Simulation summary

amorphous multicomponent oxide with In, Ga and Zn cations in a mole ratio of 5:1:3, O atom (bonded to 3 In and 1 Zn; 3.07 Å from the defect) at interstitial H (charge -1; as a hydroxyl; nearest metals In at 2.5 Å, In at 2.6 Å, In at 2.6 Å, In at 2.7 Å and Zn at 3.4 Å); HSE06 on r2SCAN geometries (remark: such values missed their lab check; a learned potential made the glass; it may ionize in a larger cell; metals trap two of the electrons, and in HSE06 such forms are almost never as stable as charge +1; includes a lasting rearrangement of the glass); ¹⁷O quadrupole coupling constant (C_Q) 1.97 MHz
low-density a-InGaZnO₄ model with ρ = 5.24 g·cm⁻³, O atom (bonded to 2 Ga and 1 Zn; 3.35 Å from the defect) at an O vacancy holding one H (charge +1; as H on metal; the missing O was bonded to 2 In and 1 Zn; nearest metals In at 2.0 Å, In at 2.1 Å, Zn at 2.2 Å, Zn at 3.1 Å and Ga at 3.2 Å); r2SCAN meta-GGA (remark: such values missed their lab check; a learned potential made the glass); ¹⁷O quadrupole coupling constant (C_Q) 4.88 MHz; ηQ 0.79
surface step SiH(ads) → H(ads) + Si(ads) on Mo₅Si₃(110) with Si termination; rev-vdW-DF2; stretched Si-H bond length in the TS geometry (bond breaking) 2.01 Å; abs(ν_imag) at the TS, rigid slab 583 cm-1; q_ads(TS), net Bader charge -0.02 e; ZPE(TS) − ZPE(reactant state) -0.06 eV
reaction of adsorbed NH₃ with adsorbed I to give adsorbed NH₂ and adsorbed HI on Al-terminated γ-TiAl(110); harmonic transition-state theory on optB88-vdW//rev-vdW-DF2 (remark: the same calculation in rev-vdW-DF2 missed its lab check on barriers; only an estimate, as no saddle converged); log₁₀(k_−1/s⁻¹), reverse step, per site with θ = 1 for each reacting adsorbate, T = 300 °C 8.5
bare Ru(0001), tetrakis(ethylmethylamido)hafnium adsorbed, 1.01 nm² cell; r2SCAN+rVV10 (remark: crowded by its periodic images); adsorption energy for molecular (undissociated) adsorption, negative if favourable -3.86 eV
AlN(0001) surface terminated by NH₂ on three quarters of the top Al and by NH₃ on the remaining quarter, reaction Ru(chd)(CO)3 → Ru(chd)(CO)2* + CO (Ru(chd)(CO)3 = tricarbonyl(1,3-cyclohexadiene)ruthenium), 1.00 nm² slab cell, gas phase at 10 Pa; transition-state theory on ωB97M-V//r2SCAN+rVV10 (remark: r2SCAN+rVV10 missed its lab check on sticking probabilities; the polar slab has an unscreened field); log₁₀ of the net reaction rate per surface site (s⁻¹) at 150 °C, side reactions ignored -17.0; log₁₀ of the net reaction rate per surface site (s⁻¹) at 250 °C, side reactions ignored -13.8; log₁₀ of the net reaction rate per surface site (s⁻¹) at 350 °C, side reactions ignored -11.6; log₁₀ of the net reaction rate per surface site (s⁻¹) at 450 °C, side reactions ignored -10.0
aqueous cleavage of the Si-O bond of Si(OH)-O at a bridgehead of the cage Si(OSiH2O)3SiH (a cluster model of SiO2) by F⁻, with 3 extra explicit water molecules and 1 M etchant, via an associative route; PBE0-D3(BJ)/SMD//B3LYP-D4 (remark: this method missed its lab check); Gibbs free energy of the reactant complex relative to the separated reactants at 25 °C 18.1 kJ/mol; free energy of the Si–F bond-forming transition state TS1 relative to the isolated reactants at 25 °C 55.0 kJ/mol; Gibbs free energy of the intermediate (adduct) relative to the separated reactants at 25 °C 28.2 kJ/mol; ΔG(isolated reactants → transition state 2) for cleavage of the Si–O bond at 25 °C 59.4 kJ/mol; ΔGPC relative to isolated reactants (T = 25 °C) 17.5 kJ/mol
interstitial hydrogen in amorphous indium gallium zinc oxide (In:Ga:Zn = 4:2:3), 168-atom cell, configuration 2; HSE06 hybrid DFT (remark: a learned potential made the glass; the activation energy is too high, to judge by measurements); Em (long-range, from the deepest site), q = +1 1.48 eV
alpha-quartz SiO2 (P3221), vacancy of O next to a vacancy of O, charge -1, spin 1/2, about C2 symmetry, nucleus: Si with 2 O at 1.68 Å and 2 Si at 2.53 Å, with the most spin; r2SCAN on HSE06 geometries (remark: the isotropic part lacks core polarization); isotropic hyperfine interaction with the ²⁹Si nucleus -587 MHz; anisotropic ²⁹Si hyperfine constant b (A∥ = a + 2b) -31.5 MHz
pristine Cu(111), Hf(NO3)4 adsorbed on a full inhibitor layer of butanethiol (bound by BuSH → C4H9S* + ½ H2; 6.1 per nm²), less one molecule per cell,, 1.48 nm² slab cell, gas phase at 10 Pa; transition-state theory on rev-vdW-DF2//r2SCAN+rVV10 (remark: not checked against measurements; the adsorbed precursor is ionized, so this holds only at about one per cell; with estimated vibrations); lg θeq for molecular adsorption at 250 °C, with no reactions considered -6.4
wurtzite CoO(0001) with 5.7 bridging OH per nm² (a model of cobalt's native oxide), reaction OH* + Hacac → acac* + H2O (Hacac = acetylacetone (enol)), 1.40 nm² cell; r2SCAN+rVV10 (remark: not checked against measurements); E(adsorbed products) − E(separated reactants) -1.67 eV; net reaction energy with reactants and products at infinite separation -0.71 eV; desorption energy of the gaseous by-product 0.96 eV
Al2O3, recoiling O atom, corundum structure, bonded to 4 Al, 190-atom cell at 0 K; r2SCAN molecular dynamics (remark: this method missed its lab check in oxides; the damage healed quickly in one run near room temperature); lowest threshold displacement energy (for any lasting damage, of 12 directions tried) 21.6 eV; lowest threshold displacement energy (for a Frenkel pair, not necessarily of the struck atom, of 12 directions tried) 21.6 eV
reactant-side complex on the gas-phase abstraction pathway from Ga(C₂H₅)₃ + H to Ga(CH₃CH)(C₂H₅)₂ + H₂, doublet spin state; ωB97X-D3(BJ); entropy minus the summed entropies of the isolated reactants, all at 1 bar and 298 K -82.0 J/(mol K); internuclear distance R(Ga–H) of the additional bond between the two reactant fragments 1.59 Å; Ga–H Mayer BO (additional inter-reactant bond) 0.96; Σq_Hirshfeld (atoms of reactant 1) 0.15 e; α minus β electron population on the first reactant's atoms 0.99
gallium nitride, nitrogen vacancy complexed with gallium-site iron, charge +3, spin 5/2, about C3v symmetry, nucleus: Ga with 4 N at 1.93 to 1.97 Å, 3.29 Å from the atom with the most spin, mean of 6 alike; DD-PBE0 on HSE06 geometries (remark: the sign means little, as η is near 1); ⁶⁹Ga quadrupolar coupling constant CQ 9.13 MHz
gas-phase reaction PH2(iBu) → PH + isobutane; ωB97M(2)//PBE0-D3(BJ) (remark: not checked against measurements; the program warned about an electronic state; the products need a change of spin); ΔH^‡(298 K), single step 257.1 kJ/mol
substrate-free 1L 2H-MoS₂ with one Cr adatom; r2SCAN+rVV10 + spin-orbit coupling (remark: such values missed their lab check); transition level ε(+1/0) measured from the VBM 1.16 eV; donor ionization energy (+1/0) 0.57 eV; vacuum-referenced (+1/0) charge transition level -4.96 eV
aqueous cleavage of the Si-Si bond of SiH(OSiH3)2-SiH3 (a cluster model of silicon's native oxide) by water, neat H₂O, associative path, 3 added explicit H₂O; LC-ωPBE-D3(BJ)/SMD//B3LYP-D4 (remark: this method missed its lab check); Gibbs free energy of the reactant complex relative to the separated reactants at 25 °C 27.8 kJ/mol; first transition-state Gibbs energy referenced to infinitely separated reactants (silicon–oxygen bond formation and 2 hydrogen transfers, 25 °C) 80.2 kJ/mol; G(first intermediate, adduct) − G(separated reactants) at 25 °C 74.8 kJ/mol; G(TS2) − G(separated reactants) for the Si–Si bond-breaking step at 25 °C 112.3 kJ/mol; relative Gibbs energy ΔG of INT2 (bond cleaved, incoming group bound to the central atom, 25 °C, separated reactants as zero) 80.3 kJ/mol; ΔGPC relative to isolated reactants (T = 25 °C) -96.4 kJ/mol
monoclinic zirconia, hydrogen interstitial complexed with oxygen-site carbon, charge +3, at a 3-fold site of O, C1 symmetry, local vibrational mode: the 3rd highest of 5, a bend or wag of H across its bond to C; r2SCAN meta-GGA; harmonic vibrational frequency shift on substituting ¹³C for the defect's ¹²C -7.2 cm-1; ¹⁶O → ¹⁸O isotope shift of the harmonic frequency for an O atom 1.46 Å from the defect C atom -3.8 cm-1
rutile-type TiO₂–HfO₂ superlattice with (110) interfaces, alternating 1 and 3 cation layers, stress-free, space group Pm, axes of the ideal rutile cell with a ≤ b; PBEsol on r2SCAN+rVV10 geometries (remark: not checked against measurements); site-averaged aa component of the Ti Born effective charge tensor 4.90 e; ⟨Z*bb⟩ of Ti 4.90 e; site-averaged BEC of Ti along c 6.08 e; site-averaged aa component of the Hf Born effective charge tensor 5.55 e; ⟨Z*bb⟩ of Hf 5.55 e; site-averaged BEC of Hf along c 6.23 e
reaction cyclo[C(CH)CCHCHCH]* → cyclo[CCCHCHCH]* + CH* on Al/Sc-terminated Al3Sc(111); optB88-vdW//rev-vdW-DF2 (remark: not checked against measurements); ΔE of reaction with adsorbates at infinite separation 0.04 eV
monoclinic HfO₂(-111) ALD starting surface with 2.3 terminal hydroxyls and 2.3 bridging hydroxyls (OH) per nm², reaction O-H* + WF6 → O-WF5* + HF (first ligand exchange), in-plane supercell area 1.31 nm²; ωB97M-V//r2SCAN+rVV10 (remark: not checked against measurements); overall reaction energy at the best site found, separated reactants to separated products -2.45 eV
O-site N in amorphous Ga-Zn mixed oxide ([Ga]:[Zn] = 1:1), charge 0, with N bonded to Ga at 1.94 Å, Zn at 1.95 Å, Zn at 1.99 Å, Zn at 2.08 Å; r2SCAN meta-GGA (remark: a learned potential made the glass); net atomic charge of that N from Bader analysis -1.23 e
zircon-type hafnium silicate, silicon vacancy complexed with an oxygen vacancy, charge -1, spin 1/2, about C1 symmetry, nucleus: Si with 4 O at 1.62 to 1.63 Å, 5.46 Å from the atom with the most spin; r2SCAN on HSE06 geometries (remark: this charge is never the stable one; the isotropic part lacks core polarization); isotropic hyperfine interaction with the ²⁹Si nucleus -0.90 MHz; anisotropic ²⁹Si hyperfine constant b (A∥ = a + 2b) -0.21 MHz
gas-phase ion-pair process e⁻ + ZrF(OH) → ZrF⁺ + OH⁻ + e⁻; B2GP-PLYP-D3(BJ)//ωB97X-D3(BJ) (remark: not checked against measurements; a ground state's spin is unsure); 0 K thermochemical limit for the reaction 10.50 eV
gas-phase dissociative electron attachment e⁻ + RuMeCl3 → RuCl3⁻ + CH3; B2GP-PLYP-D3(BJ)//ωB97X-D3(BJ) (remark: not checked against measurements; a ground state's spin is unsure); 0 K thermochemical limit for the reaction -1.47 eV
the aqueous equilibrium [In(H2O)6]³⁺ + C4H5NO4²⁻ ⇌ [In(C4H5NO4)(H2O)3]⁺ + 3 H2O, ligand, in any protonation state: L-aspartate; ωB97M-V/SMD//B3LYP-D4 with 12 explicit outer waters plus a DLPNO-CCSD(T) correction found without them (remark: the same calculation in ωB97M-V/SMD missed its lab check; the method's mean absolute error on like measurements is 2.3 log units); common logarithm of the equilibrium binding constant at 25 °C 15.5
the reaction hfac* + CH3CH2OH* → Hhfac* + CH3CH2O* on Ir(111), Hhfac: hexafluoroacetylacetone (enol), hfac: hexafluoroacetylacetonate; harmonic transition-state theory on optB88-vdW//rev-vdW-DF2 (remark: the same calculation in rev-vdW-DF2 missed its lab check on barriers; a lower minimum lies just before the saddle); log10 of the forward rate constant in s⁻¹ at 200 °C, per site at unit coverages 11.2; log10 of the forward rate constant in s⁻¹ at 300 °C, per site at unit coverages 11.5; log10 of the forward rate constant in s⁻¹ at 400 °C, per site at unit coverages 11.7
amorphous In-Ga-Zn oxide (In:Ga:Zn = 2:3:1), O atom (bonded to 2 In and 2 Ga at 1.91 to 2.36 Å), defect-free, quenched sample 2; r2SCAN meta-GGA (remark: such values missed their lab check; a learned potential made the glass); ¹⁷O quadrupole coupling constant (C_Q) 3.30 MHz; ηQ 0.64
HfO2/SiO2 on Si(001), O atom (bonded to 1 Si at 1.64 Å and 1 As at 1.83 Å with an angle of 147°; bonded to the added As; at the Si/SiO2 interface at the channel's upper face) at a Si dangling bond (backed by two Si and one O) with As in place of the Si (charge 0; 0.5 Å into the Si from the Si/SiO2 interface at the channel's upper face) in a stack; HSE06 hybrid DFT (remark: one small model of the interface); ground-state IAO charge of O -0.86 e
the reaction Ta(Cp)* → Ta(cyclo[CCHCHCHCH])* + H* on Si-terminated TaSi2(10-12); harmonic transition-state theory on rev-vdW-DF2 (remark: this method missed its lab check on barriers); base-10 logarithm of the forward reaction rate constant in s⁻¹ at 200 °C -4.1; base-10 logarithm of the forward reaction rate constant in s⁻¹ at 300 °C -1.2; base-10 logarithm of the forward reaction rate constant in s⁻¹ at 400 °C 0.8; log₁₀(k_−1/s⁻¹), reverse step, per site with θ = 1 for each reacting adsorbate, T = 300 °C 0.7
the gas-phase protolysis ScBr3 + N2H4 → Sc(NH2NH)Br2 + HBr; PBE0-D3(BJ)//ωB97X-D3(BJ) (remark: the same calculation in ωB97M-V missed its lab check on transition metals' reaction enthalpies); H(products) − H(reactants) at 298 K 20.8 kJ/mol
bond scission of adsorbed CH₃CH₂CH that gives CH₃CH₂C* and H* on molybdenum (321); harmonic transition-state theory on r2SCAN+rVV10//rev-vdW-DF2 (remark: the same calculation in rev-vdW-DF2 missed its lab check on barriers); base-10 logarithm of the forward reaction rate constant in s⁻¹ at 200 °C 10.5; base-10 logarithm of the forward reaction rate constant in s⁻¹ at 300 °C 10.9; base-10 logarithm of the forward reaction rate constant in s⁻¹ at 400 °C 11.2; log₁₀(k_−1/s⁻¹), reverse step, per site with θ = 1 for each reacting adsorbate, T = 300 °C 2.9